First-principles data

SrMg₃Cl₈ in R3̄m was studied in r²SCAN+rVV10, where its hole effective mass in the ab plane equals 2.3 m0 and its m*_h,∥c equals 5.9 m0. K₃NdP₂S₈ in P2₁/c was studied in r²SCAN+rVV10, where its hole eff. mass (2° from [101]) equals 0.55 m0, its effective hole mass m_h parallel to [101̄] equals 3.8 m0 and its m*_h,b equals 24 m0. Ag₃SbF₈ in C222 was studied in r²SCAN+rVV10, where its m_h* (∥ a) equals 2.9 m0 and its m*_h,∥c equals 9.4 m0. Sc₂NiPdSb₂ in Pm was studied in r²SCAN, where its m*_h,b equals 0.29 m0, its effective mass of holes normal to the (100) plane equals 0.37 m0 and its m*_h,∥c equals 0.74 m0. SrO₂ in P4₂/mnm was studied in r²SCAN, where its hole effective mass in the ab plane equals 1.8 m0. Within r²SCAN+rVV10, CsAlS₃ in Cc is found to have an effective mass of holes normal to the (100) plane of 1.8 m0, a m*_h,b of 1.8 m0 and a m*_h,∥c of 3.0 m0. Within r²SCAN+U, Sr₂TaVO₆ in I4/m is found to have a hole effective mass in the ab plane of 7.0 m0 and a m*_h,∥c of 9.3 m0. CaPdO₃ in Imma was studied in r²SCAN, where its m*_h,b equals 1.1 m0, its m_h* (∥ a) equals 1.9 m0 and its m*_h,∥c equals 4.9 m0. Na₃Sm₂TmSe₆ in C2/m was studied in r²SCAN+rVV10, where its m*_h,b equals 0.66 m0, its m_h* (∥ a) equals 0.66 m0 and its hole effective mass m_h* normal to the (001) plane equals 1.9 m0. GeN₄H₁₀F₆ in P2₁/c was studied in r²SCAN+rVV10, where its m*_h,b equals 2.8 m0 and its effective hole mass along a direction 5° from the a axis equals 18 m0. C₄SBr₄ in Pc was studied in r²SCAN+rVV10, where its m*_h,b equals 2.2 m0 and its hole effective mass at 7° from the normal to the bc plane equals 39 m0. BaPd(PO4)2 in C2/m was studied in r²SCAN, where its m*_h,b equals 2.0 m0 and its m_h* (∥ a) equals 4.1 m0. NaInGa2Cl8 in P-3 was studied in r²SCAN+rVV10, where its hole effective mass in the ab plane equals 4.3 m0 and its m*_h,∥c equals 9.8 m0. AgZnF₄ in P2₁/c was studied in r²SCAN, where its hole eff. mass (9° from [101̄]) equals 4.2 m0, its m*_h,b equals 7.8 m0 and its hole eff. mass (10° from [101]) equals 8.3 m0. Li₅Ni₃Co₂O₁₀ in P1̄ was studied in r²SCAN+U, where its hole eff. mass (14° from [011̄]) equals 4.0 m0, its hole eff. mass (23° from [111]) equals 7.6 m0 and its hole eff. mass (18° from [11̄1̄]) equals 12 m0. Within r²SCAN+rVV10, AgOsCl5 in C2/c is found to have a hole effective mass at 5° from the c axis of 3.6 m0, a m*_h,b of 9.0 m0 and a hole effective mass at 5° from the normal to the bc plane of 14 m0.